Computed values

formula, system, functional, remark, absorption cross-section at the only O K-edge peak [Mb]
amorphous In-Ga-Zn oxide (In:Ga:Zn = 1:1:4), "O atom (neighbours Zn at 1.94 Å (which has 4 O), Zn at 1.95 Å (4 O), Zn at 2.01 Å (4 O), Zn at 2.02 Å (3 O); 2.6 Å from the defect) at an O vacancy (charge 0; the missing O was bonded to 1 In and 3 Zn; nearest metals Zn at 1.5 Å, Zn at 1.7 Å, In at 1.9 Å, Zn at 2.5 Å and Zn at 3.6 Å), 1 eV broadening, energy scale calibrated to ZnO's measured peak", r2SCAN with a full core hole, not checked against measurements; a learned potential made the glass, 1.12